Within DFT-PBEsol, diffusion of the pair of substitutional Ti and a vacancy on Ni sites along the Σ9 (221)[1-10] symmetric tilt grain boundary in CsCl-type NiAl (remark: not checked against measurements) is found to have a segregation energy of the defect from the NiAl lattice interior (negative = trapped at the boundary) of -1.23 eV.